Calculated properties

hydroxylated monoclinic HfO2(001), with 7.6 bridging OH per nm², then modified (added HF: 0.9 per nm²), recoil ejection of F from the surface, 1.06 nm² slab at 0 K, F launched along the outward normal from 0.08 Å below the top atom, 1 bond to substrate Hf by r2SCAN+rVV10 on r2SCAN geometries (remark: not checked against measurements) => frozen-atom removal energy (to take neutral F far away with every atom frozen) 7.22 eV
amorphous indium-zinc oxide (5:1 In:Zn), O atom (bonded to 4 In; 2.78 Å from the defect) at an O vacancy (charge +2; the missing O was bonded to 4 In; nearest metals In at 2.1 Å, In at 2.4 Å, In at 2.6 Å, In at 3.1 Å and In at 3.1 Å) by HSE06 on r2SCAN geometries (remark: such values missed their lab check; a learned potential made the glass) => quadrupole coupling C_Q of ¹⁷O 3.35 MHz
gas-phase reaction Al(CH3CH(CH3)O)(CH3)2 + CH3SH → Al(CH3S)(CH3)2 + CH3CH(CH3)OH by ωB97X-D3(BJ) => Al-S distance (new bond in the first product) 2.18 Å, Al-S Mayer bond order (new bond in the first product) 1.20, Hirshfeld charge on the Al in the first product 0.52 e, H-O distance (new bond in the second product) 0.96 Å, H-O Mayer bond order (new bond in the second product) 0.98
(110) surface of molybdenum with a 2×1 superstructure of oxygen in threefold hollows at half-monolayer coverage, C atom (in CH3; bonded to 3 H, and to 2 Mo of the surface) of reacted Hf(MeCp)2Me(OMe) (split into C13H17HfO (on Mo and O) and CH3 (on Mo)), areal coverage of 0.55 per square nanometer by RPBE ΔSCF on r2SCAN+rVV10 geometries (remark: its lab check passed, but had no case like this; other products may be lower) => core-level C 1s binding energy (from the Fermi level, calibrated to one measured line) 283.56 eV
amorphous 2:3:1 indium-gallium-zinc oxide, In atom (bonded to 6 O; 2.62 Å from the defect) at interstitial H (charge -1; as a hydroxyl; nearest metals In at 2.6 Å, In at 2.7 Å, In at 2.7 Å, In at 2.8 Å and In at 2.9 Å) by LAK on r2SCAN geometries (remark: such values missed their lab check, which had only other elements; a learned potential made the glass; it may ionize in a larger cell; metals trap two of the electrons, and in HSE06 such forms are almost never as stable as charge +1; includes a lasting rearrangement of the glass) => quadrupole coupling C_Q of ¹¹⁵In 150 MHz
2H-WSe2 (P63/mmc) with F on 6.25% of the Se sites (2.0×10²¹ cm⁻³), bulk layered crystal, periodic array of neutral dopants, at the undoped r2SCAN+rVV10 lattice, site symmetry m, no spin-orbit coupling by HSE06 on r2SCAN+rVV10 geometries (remark: not checked against measurements; another form is close in energy, and other methods may prefer it) => calculated mean energy of the majority-spin impurity band in the gap (above the valence band edge) 0.11 eV, calculated bottom of the majority-spin impurity band in the gap (above the valence band edge) -0.01 eV, calculated top of the majority-spin impurity band in the gap (above the valence band edge) 0.28 eV, filling of the majority-spin impurity band in the gap 100 %, share on F of the majority-spin impurity band in the gap 5 %, share on F's neighbors of the majority-spin impurity band in the gap 73 %
the reaction SiH3CH3* → CH3* + SiH3* on Si-terminated IrSi(011) (axes b < a < c) precovered with 2.5 CH2CHCH2 per nm², 1.57 nm² cell by RPBE//rev-vdW-DF2 (remark: the layer rearranges into a higher form than its reference, and a lower one may exist) => reverse activation barrier from the separately adsorbed products 3.32 eV
reaction HiPr-amd* → iPr-amd* + H* on Al/Cu-terminated η2-CuAl(001) (axes b < c < a), HiPr-amd: N,N'-diisopropylacetamidine, iPr-amd: N,N'-diisopropylacetamidinate by RPBE//rev-vdW-DF2 (remark: the barrier may be far too high, as the path may not begin at the reactant's lowest pose) => activation barrier from the adsorbed reactant 0.95 eV, energy of the transition state relative to the gas-phase reactant 0.77 eV
an In vacancy near the interface of HfO2 on In-terminated InAs(001), 6.7 Å into the InAs from interface 2, the lower cation-terminated (001) face of InAs against HfO2, at a site bonded to 4 As by HSE06 hybrid DFT (remark: one site in one model; one charge is only metastable; the defect moves or rebonds away from this site; this method missed its lab check) => transition level above valence band of InAs (+3/+2) 0.57 eV, transition level below conduction band of InAs (+3/+2) -0.32 eV, transition level above valence band of amorphous HfO2 (+3/+2) 2.64 eV, transition level below conduction band of amorphous HfO2 (+3/+2) 2.91 eV, transition level above valence band of InAs (+2/+1) -0.32 eV, transition level below conduction band of InAs (+2/+1) 0.56 eV
gaseous Ti(tBu)(OMe)3, name: (tert-butyl)trimethoxotitanium by ωB97M-V//ωB97X-D3(BJ) => Ti 3d share of the extra electron's orbital in the relaxed anion 84 %, O 2p share of the extra electron's orbital in the relaxed anion 5 %, share of the extra electron's orbital in the relaxed anion that lies outside the free atoms' occupied shells 7 %, root-mean-square radius of the extra electron's orbital in the relaxed anion 1.2 Å
TiC (space group Fm-3m), interstitial N, N takes a site of C and pushes that atom out, under 1 bar of N2, if no compound forms by r2SCAN meta-GGA (remark: not checked against measurements; the lowest interstitial has a host atom off its site, which may take a high barrier to reach; in the undisturbed crystal it would dissolve less, bind to vacancies much more strongly and perhaps move faster) => log10 of the solubility in N atoms per host atom (100 °C) -18.7, log10 of the solubility in N atoms per host atom (400 °C) -11.9, log10 of the solubility in N atoms per host atom (800 °C) -8.6
reactant complex of the gas-phase protolysis WH2Cp2 + HBr → WH2CpBr + CpH, multiplicity = 1 by PBE0-D3(BJ)//ωB97X-D3(BJ) (remark: not checked against measurements) => enthalpy at 298 K relative to the separated reactants -41.2 kJ/mol
reaction Ru(hfac)2(CO)2* → Ru(CF3C(O)CC(CF3)O)(hfac)(CO)2* + H* on Ru(0001) precovered with 0.6 hfac per nm², 1.59 nm² cell, hfac: hexafluoroacetylacetonate by RPBE//rev-vdW-DF2 (remark: any barrier to entering the layer is left out) => energy of the transition state relative to the gas-phase reactant 2.69 eV
gaseous NiF(dmap), name: (1-dimethylamino-2-propoxo)fluoronickel by G0W0@ωB97X-D3(BJ)//ωB97X-D3(BJ) (remark: not checked against measurements) => binding energy of occupied level 37 (counted from the highest, with levels of like energy grouped) 17.4 eV, binding energy of occupied level 38 (counted from the highest, with levels of like energy grouped) 19.3 eV, binding energy of occupied level 39 (counted from the highest, with levels of like energy grouped) 20.8 eV, binding energy of occupied level 40 (counted from the highest, with levels of like energy grouped) 23.1 eV, binding energy of occupied level 41 (counted from the highest, with levels of like energy grouped) 23.9 eV, binding energy of occupied level 42 (counted from the highest, with levels of like energy grouped) 24.5 eV
4H-silicon carbide, interstitial F (F_i), 4H phase at 300 K, 1 × 10^20 cm^-3 of defects with charge +1, in the relaxation time approximation, ignoring scattering by free carriers by HSE06 (partly with r2SCAN force constants) + T-matrix and Boltzmann transport (remark: the same calculation in r2SCAN missed its lab check on dopants that give free carriers; the defect's scattering is probably a little low; rough, as an atom is too loosely held to be harmonic) => phonon frequency (below which 50% of the heat is carried) 3.8 THz, phonon mean free path (below which 50% of the heat is carried) 1000 nm
monoclinic gallium(III) oxide, pair made of Hf at the Ga position and N at the O position (Hf_Ga–N_O), lowest formation energy configuration for each q by DD-r2SCAN (remark: not checked against measurements) => lowest principal value of the elastic dipole (positive if it expands the crystal) (charge 0) 11.7 eV, middle principal value of the elastic dipole (positive if it expands the crystal) (charge 0) 12.8 eV, highest principal value of the elastic dipole (positive if it expands the crystal) (charge 0) 15.0 eV
rutile (titania), Os at the Ti position (Os_Ti), charge -1, spin 1/2, about C2h symmetry, nucleus: Os with 6 O at 2.00 to 2.06 Å, part of the defect and with the most spin by PBEsol on HSE06 geometries (remark: transition-metal guests' couplings missed their lab check; the orbital term is left out, and may be large; the isotropic part lacks core polarization) => axial ¹⁸⁹Os hyperfine coupling b (A∥ = a + 2b) -69.7 MHz
zinc-blende InP (space group F-43m), C on P's site next to Cd on In's site, charge -1, spin 1/2, about C3v symmetry, nucleus: In with 4 P at 2.56 to 2.57 Å, 6.24 Å from the atom with the most spin, mean of 3 alike by HSE06 hybrid DFT (remark: rough, as it's sensitive to the k-mesh; the isotropic part lacks core polarization) => isotropic ¹¹⁵In hyperfine coupling a 5.03 MHz, axial ¹¹⁵In hyperfine coupling b (A∥ = a + 2b) 2.76 MHz
amorphous 3:1:2 indium-gallium-zinc oxide, metal atom (of those within 4 Å) whose 1s level changes most at interstitial H (charge +1) by r2SCAN ΔSCF (remark: not checked against measurements; a learned potential made the glass; some sites aren't minima in HSE06; some sites include a lasting rearrangement of the glass) => scatter (1σ) of the core-level Ga 2p binding-energy shift (over 7 sites where that is Ga) 0.35 eV, scatter (1σ) of the core-level In 3d binding-energy shift (over 11 sites where that is In) 0.25 eV
MnCl2 (10-14) surface, reaction Mn* + Cl* + H(Me2amd)(g) → Mn(Me2amd)* + HCl(g) (Me2amd = N,N'-dimethylacetamidinate) at a top Mn atom (originally bonded to 5 Cl), 1.58 nm² slab cell by r2SCAN+rVV10 (remark: not checked against measurements) => reaction energy of the ligand's uptake 0.45 eV
hexagonal AlN (P63mc) with Sn substituting for 2.78% of the Al atoms (1.3×10²¹ cm⁻³), without spin-orbit coupling, periodic arrangement of neutral dopant atoms, undoped bulk r2SCAN cell dimensions by LAK on r2SCAN geometries (remark: not checked against measurements; one dopant per cell can't show mixed charge states) => number of free carriers per dopant in the host's bands 0.00
(CH3)3CNH2 adsorbed on Rh(111) precovered with 1.9 (MeCp) per nm², 1.57 nm² cell by rev-vdW-DF2 => shortest bond from adsorbate N to surface Rh 2.18 Å, longest C-C bond length within the adsorbate 1.54 Å, C-N bond length within the adsorbate 1.50 Å
OH-terminated α-cristobalite SiO2(101) with 4.9 single Si-OH groups per nm², band of the bend of OH bonded to Si (the lower in wavenumber of 2 such; one mode per cell) at the reacting site after the step O-SiMe3* + SiH(NMe2)3 → O-SiH(NMe2)2* + SiMe3(NMe2) (earlier: SiMe3(NMe2) binds at O-H and loses NMe2 as HNMe2), 1.6 nm² per periodic cell by r2SCAN+rVV10 (remark: such values missed their lab check in r2SCAN+rVV10; the product may have lower forms) => harmonic wavenumber 1029 cm-1
diamond cubic Si (space group Fd-3m), Bi on Si's site next to interstitial Si, net spin 1 μB at charge 0 and 0 μB at charge -1 by HSE06 hybrid DFT (remark: it has rearranged away from the named sites; such barriers missed their lab check, and real ones can be far lower) => classical capture barrier from the configuration-coordinate curves (electron capture at charge 0) 0.35 eV, Marcus capture barrier (electron capture at charge 0) 0.23 eV